Computed values

* homogeneous gas-phase Ta((CH3)3CN)(N(CH3)2)3 + Si2H6 reaction producing Ta(SiH3NC(CH3)3)(N(CH3)2)3(SiH3): r2SCAN-D4//ωB97X-D3(BJ) (remark: not checked against measurements) reaction enthalpy at 298 K -17.3 kJ/mol
* the gas-phase protolysis BClI2 + HI → BI3 + HCl: ωB97M-V//ωB97X-D3(BJ) reaction enthalpy at 298 K 27.6 kJ/mol, Gibbs energy of reaction at 100 °C and 1 bar 31.8 kJ/mol, Gibbs energy of reaction at 200 °C and 1 bar 33.1 kJ/mol, Gibbs energy of reaction at 300 °C and 1 bar 34.5 kJ/mol, Gibbs energy of reaction at 400 °C and 1 bar 35.8 kJ/mol
* formation of Ta(SiF2CH3)(CH3)2Cl2 from Ta(CH3)3Cl2 and SiF2 via gas-phase insertion: PW6B95-D3(BJ)//ωB97X-D3(BJ) (remark: the same calculation in ωB97M-V missed its lab check on transition metals' reaction enthalpies) reaction enthalpy at 298 K -146.1 kJ/mol
* gas-phase reaction RuF5 + HCOOH → Ru(HCOO)F4 + HF: PW6B95-D3(BJ)//ωB97X-D3(BJ) (remark: the same calculation in ωB97M-V missed its lab check on transition metals' reaction enthalpies) reaction enthalpy at 298 K -86.1 kJ/mol
* gas-phase reaction TaCl5 + PH3 → Ta(PH2)Cl4 + HCl: CCSD(T)//ωB97X-D3(BJ) (remark: the same calculation in ωB97M-V missed its lab check on transition metals' reaction enthalpies) reaction enthalpy at 298 K 79.6 kJ/mol
* gas-phase ligand exchange Mo(N(CH3)2)4 + AlCl3 → Mo(N(CH3)2)3Cl + Al(N(CH3)2)Cl2: PW6B95-D3(BJ)//ωB97X-D3(BJ) (remark: not checked against measurements) reaction enthalpy at 298 K -17.7 kJ/mol
* the gas-phase ligand exchange InF3 + In(CH3)3 → In(CH3)F2 + In(CH3)2F: PBE0-D3(BJ)//ωB97X-D3(BJ) (remark: not checked against measurements) reaction enthalpy at 298 K -88.4 kJ/mol
* the gas-phase protolysis InCl3 + (CH3)2NNH2 → In(CH3N(CH3)NH)Cl2 + HCl: r2SCAN-D4//ωB97X-D3(BJ) reaction enthalpy at 298 K 72.0 kJ/mol
* homogeneous gas reaction of Ir(CH2CHCH2)(CO)2 with N2O yielding IrO(CH2CHCH2)(CO)2 and N2 by transfer of an oxygen atom: PBE0-D3(BJ)//ωB97X-D3(BJ) (remark: the same calculation in ωB97M-V missed its lab check on transition metals' reaction enthalpies) reaction enthalpy at 298 K -21.7 kJ/mol
* bimolecular gas-phase exchange HfH2I2 + BH3 → HfH3I + BH2I: r2SCAN-D4//ωB97X-D3(BJ) (remark: not checked against measurements) reaction enthalpy at 298 K 127.9 kJ/mol
* abstraction reaction RuOF4 + GeH3 → RuOF3 + GeH3F in the gas phase: PW6B95-D3(BJ)//ωB97X-D3(BJ) (remark: the same calculation in ωB97M-V missed its lab check on transition metals' reaction enthalpies) reaction enthalpy at 298 K -251.8 kJ/mol
* gas-phase silyl group transfer between VCl4 and Si2H6 producing V(SiH3)Cl3 and SiH3Cl: ωB97M-V//ωB97X-D3(BJ) (remark: not checked against measurements) reaction enthalpy at 298 K -0.3 kJ/mol, Gibbs energy of reaction at 100 °C and 1 bar -6.3 kJ/mol, Gibbs energy of reaction at 200 °C and 1 bar -7.3 kJ/mol, Gibbs energy of reaction at 300 °C and 1 bar -8.2 kJ/mol, Gibbs energy of reaction at 400 °C and 1 bar -9.0 kJ/mol
* gas-phase reaction W(OH)Br4 + H2O → W(OH)2Br3 + HBr: ωB97M-V//ωB97X-D3(BJ) (remark: this method missed its lab check on transition metals' reaction enthalpies; strong spin-orbit coupling is left out) reaction enthalpy at 298 K -14.6 kJ/mol, Gibbs energy of reaction at 100 °C and 1 bar -13.1 kJ/mol, Gibbs energy of reaction at 200 °C and 1 bar -13.0 kJ/mol, Gibbs energy of reaction at 300 °C and 1 bar -13.1 kJ/mol, Gibbs energy of reaction at 400 °C and 1 bar -13.3 kJ/mol
* gas-phase abstraction Ru(Me-amd)2(CO)2 + CH3 → Ru(CH3NC(CH2)NCH3)(Me-amd)(CO)2 + CH4, Me-amd: N,N'-dimethylacetamidinate: PW6B95-D3(BJ)//ωB97X-D3(BJ) (remark: the same calculation in ωB97M-V missed its lab check on transition metals' reaction enthalpies) reaction enthalpy at 298 K -47.5 kJ/mol
* gas-phase protolysis Ir(CH2CHCHCH2)Cp + HCOOH → Ir(CH2CHCHCH2)(HCOO) + CpH: r2SCAN-D4//ωB97X-D3(BJ) (remark: the same calculation in ωB97M-V missed its lab check on transition metals' reaction enthalpies) reaction enthalpy at 298 K 107.5 kJ/mol
* gas-phase abstraction Si(CH3)3(N(CH3)2) + NH2 → Si(CH2)(CH3)2(N(CH3)2) + NH3: PBE0-D3(BJ)//ωB97X-D3(BJ) reaction enthalpy at 298 K -24.8 kJ/mol